Relaxed structures from a DFT study of the aqueous oxidation of the Si-Ge bond of Si(GeH3)(OH)F-GeH3 (a cluster model of SiGe) by H2O2; 3 further explicit waters, multistep oxidation

They can include metastable forms and fragments. Learned potentials proposed many of the starting structures.

The reactants' complex (1 F, 2 Ge, 15 H, 6 O and 1 Si atoms, singlet), relaxed in B3LYP-D4 in a continuum of water:
25
pbc="F F F"
O 0.93 1.095 0.195
Si -0.044 1.529 -1.057
F 0.703 2.764 -1.844
Ge -2.068 2.444 -0.162
Ge -0.205 -0.245 -2.664
O -0.111 0.365 2.592
O -0.167 -1.069 2.476
O 2.144 -2.286 1.591
O -2.135 -1.438 0.7
O 2.91 -0.528 -0.308
H 1.721 0.494 -0.006
H -2.747 3.335 -1.221
H -3.056 1.327 0.226
H -1.765 3.29 1.09
H -1.077 0.174 -3.864
H 1.202 -0.618 -3.176
H -0.831 -1.502 -2.025
H 0.315 0.645 1.739
H -0.918 -1.22 1.831
H 1.339 -1.835 1.943
H 2.75 -2.351 2.345
H -1.731 -1.593 -0.17
H -2.622 -0.604 0.591
H 2.7 -1.239 0.355
H 2.762 -0.932 -1.177

The products' complex (1 F, 2 Ge, 15 H, 6 O and 1 Si atoms, singlet), relaxed in B3LYP-D4 in a continuum of water:
25
pbc="F F F"
O 2.286 0.03 0.023
Si 1.364 -0.238 -1.288
F 2.321 0.236 -2.519
Ge 0.785 -2.515 -1.671
Ge -0.31 2.474 -1.628
O 1.159 0.057 2.398
O 0.02 0.683 -1.33
O -1.94 -0.085 0.494
O -0.908 1.915 2.143
O -0.705 -1.979 2.085
H 1.865 0.041 0.94
H 2.032 -3.411 -1.547
H -0.267 -2.999 -0.657
H 0.2 -2.68 -3.088
H 0.376 3.233 -0.485
H 0.285 2.788 -3.005
H -1.837 2.559 -1.583
H 0.513 0.802 2.37
H -1.34 0.106 -0.262
H -2.831 -0.145 0.121
H -1.399 1.291 1.561
H -1.226 -1.394 1.487
H -0.659 2.65 1.562
H -0.364 -2.677 1.505
H 0.58 -0.742 2.373

An intermediate (1 F, 2 Ge, 15 H, 6 O and 1 Si atoms, singlet), relaxed in B3LYP-D4 in a continuum of water:
25
pbc="F F F"
O 1.456 -0.611 -0.445
Si 0.065 -1.395 0.182
F 0.746 -2.947 -0.269
Ge 0.117 -2.011 2.506
Ge -1.805 -1.84 -1.279
O -0.015 1.018 1.482
O -0.725 0.215 0.486
O 1.649 3.01 0.523
O -1.112 1.847 -1.65
O 1.438 1.641 -1.637
H 2.142 -1.226 -0.749
H -0.226 -3.51 2.7
H -0.872 -1.222 3.4
H 1.52 -1.82 3.137
H -2.485 -3.173 -0.878
H -2.926 -0.776 -1.334
H -1.309 -2.036 -2.734
H -0.701 1.152 2.16
H 1.618 2.279 -0.855
H 0.989 2.427 0.967
H 1.237 3.887 0.482
H -1.123 1.26 -0.849
H -1.604 1.361 -2.329
H 1.491 0.706 -1.202
H 0.435 1.764 -1.816
